Computed values

Task: estimate the result of a mean-field microkinetic model on RPBE//rev-vdW-DF2 (worse than guessing on published processes) for thermal ALD of Rh on Rh(100) from Rh(acac)(cod), then B2H6 (doses: 10 Pa for 2 s then 100 Pa for 10 s, with 5 s purges, acac: acetylacetonate, cod: 1,5-cyclooctadiene) (remark: this model missed its lab check; the model has no sink for the precursor's carbon, so any that stays limits growth; saturation is unsure, as dense layers rebuild the surface; no growth of Rh, with solid B favoured; that may be false, as this functional puts deposition too far uphill).
Answer: net Rh deposition per ALD cycle at 100 °C 0.00 atoms/nm², net Rh deposition per ALD cycle at 200 °C 0.00 atoms/nm², net Rh deposition per ALD cycle at 300 °C 0.00 atoms/nm² and net Rh deposition per ALD cycle at 400 °C 0.00 atoms/nm²